Calculated properties

diffusion of the pair of substitutional P and a vacancy on Al sites along the (112)[1-10] symmetric tilt grain boundary in θ-CuAl2 | PBEsol (remark: not checked against measurements; a path might leave an antisite behind; a lower path may exist) | migration barrier (along [1-10]): 1.31 eV | migration barrier in the easiest direction minus the bulk's: 0.30 eV | migration barrier in the easiest direction minus the bulk's, plus the segregation energy: -0.74 eV
diffusion of the interstitial C in bulk Al3Sc | r²SCAN+rVV10 (remark: the same calculation in r2SCAN missed its lab check) | migration barrier: 1.97 eV
SiTi (No. 62), vacancy-mediated migration of Be, substituting for Si, with an Si vacancy partner, cell setting b < c < a | RPBE on r²SCAN geometries (remark: not checked against measurements; activation energies built on it missed their lab check) | migration barrier (along [010]): 2.56 eV | upper bound on the migration barrier (in all three dimensions): 3.13 eV | top of the highest hop in which the guest moves (above the lowest guest-vacancy pair): 1.39 eV
AlOs (No. 221), vacancy-mediated migration of Na, replacing aluminum, with an aluminum-site vacancy as its partner | RPBE on r²SCAN geometries (remark: not checked against measurements; a lower, disordered structure isn't counted; activation energies built on it missed their lab check) | migration barrier (in all three dimensions): 3.29 eV | top of the highest hop in which the guest moves (above the lowest guest-vacancy pair): 3.29 eV
diffusion of the interstitial H along the Σ7 (21-30) twin boundary in WC-type TaN | r2SCAN (remark: not checked against measurements) | migration barrier (along [0001]): 0.49 eV | migration barrier (along [4-510]): 2.24 eV | migration barrier in the easiest direction minus the bulk's: -1.64 eV | migration barrier in the easiest direction minus the bulk's, plus the segregation energy: -3.02 eV
TiC (Fm-3m), Pd migration by the interstitial mechanism | optB86b-vdW on r²SCAN geometries (remark: not checked against measurements) | migration barrier (in all three dimensions): 2.94 eV | solution energy at the highest saddle (against bulk Pd): 9.45 eV | energy of the true interstitial above the lowest form, where it takes a host atom's site: 2.80 eV | migration barrier as a true interstitial, never resting on a host atom's site: 0.50 eV
RhSi (No. 62), Li interstitial migration, lattice constants ordered as b < a < c | optB86b-vdW on r²SCAN geometries (remark: not checked against measurements) | migration barrier (along [010]): 1.29 eV | migration barrier (within the (100) plane): 1.43 eV | migration barrier (in all three dimensions): 2.11 eV | solution energy at the highest saddle (against bulk Li): 2.18 eV
AlNTi2 (No. 194), Zn interstitial migration | optB86b-vdW on r²SCAN geometries (remark: not checked against measurements) | migration barrier (within the (001) plane): 0.34 eV | upper bound on the migration barrier (in all three dimensions): 6.64 eV | solution energy at the highest saddle (against bulk Zn): 1.94 eV
MoN (No. 62), Au interstitial migration, setting with b shortest and a longest | optB86b-vdW on r²SCAN geometries (remark: not checked against measurements; the perfect host can distort, which makes this less sure) | migration barrier (along [010]): 3.29 eV | upper bound on the migration barrier (within the (100) plane): 3.58 eV | upper bound on the migration barrier (in all three dimensions): 4.33 eV | solution energy at the highest saddle (against bulk Au): 12.29 eV | energy of the true interstitial above the lowest form, where it takes a host atom's site: 2.15 eV | migration barrier as a true interstitial, never resting on a host atom's site: 1.65 eV
diffusion of the interstitial Cu along the Σ11 (113)[1-10] symmetric tilt grain boundary in rock-salt TiN | PBEsol (remark: not checked against measurements) | migration barrier (along [1-10]): 0.68 eV
AlCTi2 (No. 194), Nb interstitial migration | r2SCAN (remark: not checked against measurements) | migration barrier (within the (001) plane): 0.37 eV | solution energy at the highest saddle (against bulk Nb): 2.56 eV | energy of the true interstitial above the lowest form, where it takes a host atom's site: 0.16 eV | migration barrier as a true interstitial, never resting on a host atom's site: 0.91 eV
RuSi (No. 221), vacancy-mediated migration of Ti, replacing silicon, with a silicon-site vacancy as its partner | RPBE on r²SCAN geometries (remark: not checked against measurements; activation energies built on it missed their lab check) | migration barrier (in all three dimensions): 3.60 eV | top of the highest hop in which the guest moves (above the lowest guest-vacancy pair): 3.60 eV